[r2SCAN+rVV10] Ru₃Sc₅ in P6₃/mcm: spin polarisation of the current, negative for the minority spin = 0.0 %, root-mean-square Fermi velocity = 2.73 10⁵ m/s, lowest plasma frequency of any direction = 2.16 eV, resistivity times mean free path = 21.3 10⁻¹⁶ Ω m², resistivity times mean free path, along the best axis = 12.5 10⁻¹⁶ Ω m², resistivity times mean free path, along the worst axis = 33.0 10⁻¹⁶ Ω m²
[DFT (PBE)] Nb₂BP in P6₃/mmc: spin polarisation of the current, negative for the minority spin = 0.0 %, difference between the highest and the lowest plasma frequency = 1.28 eV
[r2SCAN meta-GGA] YSi2 in P6/mmm: spin polarisation of the current, negative for the minority spin = 0.0 %
[r2SCAN+rVV10] SnZr₂B in P6₃/mmc: spin polarisation of the current, negative for the minority spin = 0.0 %, root-mean-square Fermi velocity = 6.61 10⁵ m/s, lowest plasma frequency of any direction = 1.91 eV, resistivity times mean free path = 21.4 10⁻¹⁶ Ω m², resistivity times mean free path, along the best axis = 15.6 10⁻¹⁶ Ω m², resistivity times mean free path, along the worst axis = 81.6 10⁻¹⁶ Ω m²
[r2SCAN+rVV10] PrRh3Si2 in Imma: spin polarisation of the current, negative for the minority spin = 0.0 %, root-mean-square Fermi velocity = 5.65 10⁵ m/s, lowest plasma frequency of any direction = 2.22 eV, resistivity times mean free path = 35.5 10⁻¹⁶ Ω m², resistivity times mean free path, along the best axis = 22.4 10⁻¹⁶ Ω m², resistivity times mean free path, along the worst axis = 52.2 10⁻¹⁶ Ω m²
[r2SCAN+rVV10] BiPdK₂ in Cmcm: spin polarisation of the current, negative for the minority spin = -17 %, root-mean-square Fermi velocity = 2.68 10⁵ m/s, lowest plasma frequency of any direction = 0.65 eV, resistivity times mean free path = 37.8 10⁻¹⁶ Ω m², resistivity times mean free path, along the best axis = 24.6 10⁻¹⁶ Ω m², resistivity times mean free path, along the worst axis = 260.1 10⁻¹⁶ Ω m²
[DFT (PBE)] Th7In9 in Amm2: spin polarisation of the current, negative for the minority spin = 0.0 %
[r2SCAN+rVV10] Pb₁₂MoS₂ in R3m: spin polarisation of the current, negative for the minority spin = 0.0 %, root-mean-square Fermi velocity = 9.26 10⁵ m/s, lowest plasma frequency of any direction = 1.77 eV, resistivity times mean free path = 11.7 10⁻¹⁶ Ω m², resistivity times mean free path, along the best axis = 8.3 10⁻¹⁶ Ω m², resistivity times mean free path, along the worst axis = 63.6 10⁻¹⁶ Ω m²
[r2SCAN+rVV10] IrCa₄N₃ in Amm2: spin polarisation of the current, negative for the minority spin = 0.0 %, root-mean-square Fermi velocity = 9.60 10⁵ m/s, lowest plasma frequency of any direction = 0.05 eV, resistivity times mean free path = 41.2 10⁻¹⁶ Ω m², resistivity times mean free path, along the best axis = 13.8 10⁻¹⁶ Ω m², highest plasma frequency = 5.85 eV
[r2SCAN+rVV10] Nb₂B₃Cl in Cmcm: spin polarisation of the current, negative for the minority spin = 0.0 %, root-mean-square Fermi velocity = 5.33 10⁵ m/s, lowest plasma frequency of any direction = 0.44 eV, resistivity times mean free path = 16.6 10⁻¹⁶ Ω m², resistivity times mean free path, along the best axis = 11.1 10⁻¹⁶ Ω m², resistivity times mean free path, along the worst axis = 657.6 10⁻¹⁶ Ω m²
[r2SCAN+rVV10] NiRhBi6 in Pmc21: spin polarisation of the current, negative for the minority spin = 0.0 %, root-mean-square Fermi velocity = 5.55 10⁵ m/s, lowest plasma frequency of any direction = 2.62 eV, resistivity times mean free path = 25.3 10⁻¹⁶ Ω m², resistivity times mean free path, along the best axis = 16.4 10⁻¹⁶ Ω m², resistivity times mean free path, along the worst axis = 38.7 10⁻¹⁶ Ω m²
[r2SCAN meta-GGA] Fe2VSi in Fm-3m: spin polarisation of the current, negative for the minority spin = 0.0 %, lowest plasma frequency of any direction = 3.47 eV, highest plasma frequency of any direction = 4.38 eV, resistivity times mean free path = 14.6 10⁻¹⁶ Ω m², resistivity times mean free path, along the best axis = 11.4 10⁻¹⁶ Ω m², resistivity times mean free path, along the worst axis = 16.9 10⁻¹⁶ Ω m²
[r2SCAN+rVV10] BiPbLu in P4/nmm: spin polarisation of the current, negative for the minority spin = 0.0 %, root-mean-square Fermi velocity = 7.86 10⁵ m/s, lowest plasma frequency of any direction = 3.86 eV, resistivity times mean free path = 17.0 10⁻¹⁶ Ω m², resistivity times mean free path, along the best axis = 14.8 10⁻¹⁶ Ω m², resistivity times mean free path, along the worst axis = 24.4 10⁻¹⁶ Ω m²
[r2SCAN meta-GGA] YCd2In in Fm-3m: spin polarisation of the current, negative for the minority spin = 0.0 %
[r2SCAN+rVV10] Li₂Si in R-3m: spin polarisation of the current, negative for the minority spin = 0.0 %, root-mean-square Fermi velocity = 8.11 10⁵ m/s, lowest plasma frequency of any direction = 2.46 eV, resistivity times mean free path = 23.0 10⁻¹⁶ Ω m², resistivity times mean free path, along the best axis = 17.4 10⁻¹⁶ Ω m², resistivity times mean free path, along the worst axis = 64.6 10⁻¹⁶ Ω m²
[r2SCAN+rVV10] Nd₂SbTe₃ in P4mm: spin polarisation of the current, negative for the minority spin = 0.0 %, root-mean-square Fermi velocity = 11.66 10⁵ m/s, lowest plasma frequency of any direction = 0.59 eV, resistivity times mean free path = 36.4 10⁻¹⁶ Ω m², resistivity times mean free path, along the best axis = 24.4 10⁻¹⁶ Ω m², highest plasma frequency of any direction = 4.91 eV
[r2SCAN+rVV10] PtPoTe in P-3m1: spin polarisation of the current, negative for the minority spin = 0.0 %
[r2SCAN+rVV10] Li₇F in R-3m: spin polarisation of the current, negative for the minority spin = 0.0 %, root-mean-square Fermi velocity = 7.82 10⁵ m/s, lowest plasma frequency of any direction = 0.23 eV, resistivity times mean free path = 13.2 10⁻¹⁶ Ω m², resistivity times mean free path, along the best axis = 8.8 10⁻¹⁶ Ω m², highest plasma frequency of any direction = 6.66 eV
[r2SCAN+rVV10] SnRhLu in P-62m: spin polarisation of the current, negative for the minority spin = 0.0 %, root-mean-square Fermi velocity = 4.32 10⁵ m/s, lowest plasma frequency of any direction = 3.23 eV, resistivity times mean free path = 17.8 10⁻¹⁶ Ω m², resistivity times mean free path, along the best axis = 13.1 10⁻¹⁶ Ω m², resistivity times mean free path, along the worst axis = 21.8 10⁻¹⁶ Ω m²
[r2SCAN meta-GGA] Zr₃Te in I-4: spin polarisation of the current, negative for the minority spin = 0.0 %, lowest plasma frequency of any direction = 1.23 eV, highest plasma frequency of any direction = 1.47 eV, resistivity times mean free path = 43.6 10⁻¹⁶ Ω m², resistivity times mean free path, along the best axis = 40.1 10⁻¹⁶ Ω m², resistivity times mean free path, along the worst axis = 52.9 10⁻¹⁶ Ω m²
[r2SCAN+rVV10] Ag₅NaAs in P4/nmm: spin polarisation of the current, negative for the minority spin = 0.0 %, root-mean-square Fermi velocity = 6.90 10⁵ m/s, lowest plasma frequency of any direction = 2.44 eV, resistivity times mean free path = 17.3 10⁻¹⁶ Ω m², resistivity times mean free path, along the best axis = 12.8 10⁻¹⁶ Ω m², resistivity times mean free path, along the worst axis = 56.0 10⁻¹⁶ Ω m²
[r2SCAN+rVV10] Cu₄Na₃Se₄ in P2/m: spin polarisation of the current, negative for the minority spin = 0.0 %
[r2SCAN meta-GGA] Be₁₂Sc in I4/mmm: spin polarisation of the current, negative for the minority spin = 0.0 %, lowest plasma frequency of any direction = 4.54 eV, highest plasma frequency of any direction = 6.08 eV, resistivity times mean free path = 13.8 10⁻¹⁶ Ω m², product of resistivity and mean free path along the best axis = 9.8 10⁻¹⁶ Ω m², resistivity times mean free path, along the worst axis = 17.4 10⁻¹⁶ Ω m²
[r2SCAN meta-GGA] NiCoP in P4/nmm: spin polarisation of the current, negative for the minority spin = 0.0 %